KCaPrBr₆ (space group No. 163); r2SCAN+rVV10 shifted to the HSE06 gap; refractive index in the long-wavelength limit 1.75; ion-clamped dielectric constant 3.05; refractive index at 589 nm 1.78; long-wavelength Δn 0.016; birefringence Δn at 589 nm 0.017; Abbe number (νd) 30
YAcFe₂O₆ (space group No. 8); r2SCAN+U shifted to the HSE06 gap; n (E ∥ b, λ = 589 nm) 2.27; principal index of refraction at λ = 589 nm with vibration direction 67° from c 2.28; refractive index for 589 nm light polarised at an angle of 22° to the a-axis 2.30
ScIn₂ (space group No. 62); DFT (r2SCAN); interband ε2 at 0.5 eV 104; interband ε2 at 0.75 eV 56; interband ε2 at 1 eV 36; interband ε2 at 1.25 eV 28; interband ε2 at 1.5 eV 22; interband ε2 at 2 eV 21
V₆Au₂CN (space group No. 123); DFT (r2SCAN); average partial charge on vanadium by Bader partitioning 1.23 e; average partial charge on gold by Bader partitioning -1.74 e; average partial charge on carbon by Bader partitioning -2.05 e; average partial charge on nitrogen by Bader partitioning -1.87 e
NiAlAtO₆ (space group No. 102); r2SCAN+U; formation enthalpy -1.3 eV per atom
Mg₂Ni₆BC (space group No. 225); DFT (r2SCAN); unscreened intraband plasma energy 3.34 eV; lowest plasmon frequency 16.28 eV; −ε1/ε2 at 633 nm 0.18; fraction of incident sunlight absorbed by an opaque specimen 43 %; T_vis of a 10 nm film 33 %; average interband ε₂ between 800 and 2500 nm 35
KPtGe₂ (space group No. 63); DFT (r2SCAN); density of states at the Fermi energy 0.34 per eV per atom
KSrCuBr₄ (space group No. 11); r2SCAN+rVV10; formation enthalpy -1.7 eV per atom
Ba₃In₂TeO₉ (space group No. 71); DFT (r2SCAN); bulk modulus 134 GPa
C₁₂H₁₈Fe₃N₄O₁₈ (space group No. 2); r2SCAN+U+rVV10; TCW -7.4 K
Mn3FeSi4 (space group R3); DFT (r2SCAN); Mn atomic magnetic moment μ(Mn) 2.11 Bohr magnetons; Fe atomic magnetic moment μ(Fe) 1.57 Bohr magnetons
YHfPt (space group No. 129); DFT (r2SCAN); λ at the reflectance dip 390 nm; reflectance at the local minimum of the reflection spectrum 30 %
K₃Ce₂USe₆ (space group No. 12); r2SCAN+rVV10 shifted to the HSE06 gap; calculated onset energy in excess of the band gap Eg 0.04 eV; direct absorption edge (α = 10 μm⁻¹) 1.40 eV; absorption coefficient at 589 nm from direct transitions 3.7 per μm; ideal solar cell efficiency for a 0.5 μm thick absorber with direct absorption only 29.5 %
RbHg2MnBr8 (space group P-1); hybrid DFT (HSE06); max. abs. magnetic moment per Mn atom (within atomic spheres) 3.93 Bohr magnetons
NiAuSn₆ (space group No. 148); DFT (r2SCAN); absorption cross section per unit volume of a small sphere in water from 400 to 700 nm 7.7 μm²/μm³; absorption cross section per unit volume of a small sphere in water from 700 to 1350 nm 1.7 μm²/μm³
Pd₃Pt₂In (space group No. 11); DFT (r2SCAN); formation enthalpy -0.3 eV per atom